{"compound": "cubic SnRuNiSc", "space_group": "F-43m", "method": "r2SCAN", "Ni–Sn nearest-neighbor distance [Å]": 2.74, "Sc–Ni nearest-neighbor distance [Å]": 2.74, "Sc–Ru nearest-neighbor distance [Å]": 2.74}
{"compound": "rhombohedral SnAlS2", "space_group": "R-3m", "method": "r2SCAN", "DOS(EF) [per eV per atom]": 0.16}
{"compound": "hexagonal Sn3Pt2IrLa3", "space_group": "P-62m", "method": "r2SCAN", "shear modulus [GPa]": 49.7, "tensile modulus [GPa]": 129, "Poisson's ratio": 0.30, "ρ_calc [g cm⁻³]": 10.6, "hydrostatic bulk modulus [GPa]": 104, "AU": 0.06}
{"compound": "monoclinic V2Zn4O9", "space_group": "P2_1", "method": "r2SCAN shifted to the HSE06 gap", "direct absorption edge (α = 1 μm⁻¹) [eV]": 4.27, "computed absorption onset relative to the band gap [eV]": 0.27, "direct absorption edge (α = 10 μm⁻¹) [eV]": 4.59, "α at 589 nm (direct transitions only) [per μm]": 0.00, "η_max of an ideal 0.5 μm thick solar cell (direct transitions only) [%]": 0.0}
{"compound": "tetragonal SnAl4Zn3Ba2", "space_group": "P-4m2", "method": "r2SCAN", "volume-normalized absorption cross section of a small nanosphere in water (400–700 nm) [μm²/μm³]": 12, "volume-normalized absorption cross section of a small nanosphere in water (700–1350 nm) [μm²/μm³]": 6.2}
{"compound": "orthorhombic KCdO3C3N3", "space_group": "Pnma", "method": "r2SCAN", "elastic constant C11 [GPa]": 38.9, "elastic constant C12 [GPa]": 21.1, "elastic constant C13 [GPa]": 25.2, "elastic constant C22 [GPa]": 42.7, "elastic constant C23 [GPa]": 15.8, "elastic constant C33 [GPa]": 42.9}
{"compound": "monoclinic Pu2AgLi3Se6", "space_group": "C2/m", "method": "r2SCAN", "energy separation to the next valence band of the same spin [eV]": 0.17}
{"compound": "rhombohedral AuLaSbS", "space_group": "R-3m", "method": "r2SCAN+rVV10", "average volume per atom [Å³ per atom]": 26.6}
{"compound": "trigonal InZn8Mg3", "space_group": "P3m1", "method": "r2SCAN", "worst-axis ρ0λ [×10⁻¹⁶ Ω m²]": 13.8}
{"compound": "monoclinic CuBi3S5", "space_group": "C2/m", "method": "r2SCAN", "shear modulus [GPa]": 16.3, "tensile modulus [GPa]": 43.0, "Poisson's ratio": 0.32, "ρ_calc [g cm⁻³]": 6.47, "hydrostatic bulk modulus [GPa]": 35.5, "AU": 2.3}
{"compound": "Na3TbEr2S6", "space_group": "C2/m", "method": "HSE06", "remark": "4f levels left out", "computed bandgap energy [eV]": 3.22}
{"compound": "monoclinic La2CaTe4", "space_group": "P2/m", "method": "r2SCAN+rVV10", "mh at 10° to the (100) plane normal [m_0]": 0.54, "effective mass of holes at 10° to the c-axis [m_0]": 1.8, "mh* along b [m_0]": 2.4}